First-principles data

We ran HSE06 on K_Nb in B-niobia and found that its nearest-neighbor K-O distance (charge state +4) is 2.41 Å, its off-centre displacement of the K atom at charge +4 is 0.66 Å, its nearest-neighbor K-O distance (charge state +3) is 2.42 Å, its off-centre displacement of the K atom at charge +3 is 0.62 Å, its nearest-neighbor K-O distance (charge state 0) is 2.41 Å and its off-centre displacement of the K atom at charge 0 is 0.68 Å.
When K_i in ZnMgO2 [Pmc21, orthorhombic] (atomically ordered alloy) is calculated with HSE06, the nearest-neighbor K-O distance (charge state +1) is 2.26 Å.